When gaseous MnO3Cl (name: chlorotrioxomanganese) is calculated with binary-encounter-Bethe (BEB) theory on Hartree-Fock orbitals with an ωB97M-V threshold (remark: not checked against measurements; its ionization threshold is unsure; Hartree-Fock's electronic state may differ from DFT's), the total electron ionization (EI) cross-section maximum is 8.95 Å² and the electron impact energy at maximum σ_ion is 97 eV.